crystal & space group & system & theory & remark & result \\
\hline
(010) KLi2Sb surface & Pmmn & 14.0-Å-thick slab & HISS+SOC & doubtful: it includes the strain energy of another functional's geometry & γ_surf 0.4 J/m² \\
La2Co2BC3 & P1 & - & HSE06 & doubtful: it includes the strain energy of another functional's geometry & formation energy -0.2 eV atom⁻¹ \\
PuSb & Fm-3m & (001) surface, 12.3 Å film & HSE12 & - & vacuum work function 4.3 eV \\
ZrMo2VS8 & Imm2 & scandium dopant on a molybdenum site (Sc_Mo), 1 in every 4 substituted & r2SCAN+D3(BJ) & - & energy of substitution -0.3 eV \\
Mg3ZnCd2S3Se3 & Cm & - & PBEsol & - & hole effective mass (harmonic mean over directions) 0.441 mₑ; energy relative to the composition-weighted average of MgZnSSe and MgCdSSe in their Cm forms -2.402 meV atom⁻¹ \\
(100) K2CuVSe4 surface & Fddd & 5.5-Å-thick slab & HISS & - & E_vac − E_CBM 3.2 eV \\
CaHf4Zn5 & P4/mmm & - & HSE06 & - & calculated energy gap 0.0 eV \\
TaNi3 & - & (0001) film, about 13 Å thick, with Cu for the outermost Ni & HSE06 & - & D(E) averaged from about 0.2 eV below to about 0.2 eV above EF 0.654 states/eV per atom \\
ordered W0.25Mo0.75SeTe & Cm & - & LDA & - & hole effective mass (harmonic mean over directions) 1.202 mₑ \\
PbSn3S4 & Pm & neutral sulfur vacancy (V_S) (site 2 of 4), 32-atom supercell, referenced to the pure elements & r2SCAN+rVV10 & - & defect formation enthalpy ΔHf 2.4 eV \\
Li3PrSb2 & P-3m1 & neutral Li vacancy (12-fold site), 36-atom cell, from the pure elements & SevenNet-0 (machine-learned potential) & - & defect formation enthalpy ΔHf 0.9 eV \\
ordered Hf0.5Ti0.5SeTe & P-3m1 & neutral tellurium vacancy (V_Te), calculated in a cell of 54 atoms & HSE06+D3(BJ) & - & D(E) averaged from about 0.4 eV below to about 0.4 eV above EF 0.379 states/eV per atom \\
MgPd2As & Pnma & - & PBEsol & without LO-TO splitting & maximum zone-center phonon frequency (no LO-TO splitting) 257 cm^-1 \\
(100) Ca2Zr3O8 surface & C2/m & 15.7-Å-thick slab & PBEsol & - & γ_surf 0.8 J/m² \\
Y2PtTe & R-3m & - & PET-MAD-S 1.6 (machine-learned potential) & - & formation energy -1.4 eV atom⁻¹ \\
TaAu & - & (101)-oriented film, parent-cubic {221} orientation, thickness of about 8 Å, with replacement of the outermost gold by mercury & HSE06 & - & vacuum work function 4.3 eV \\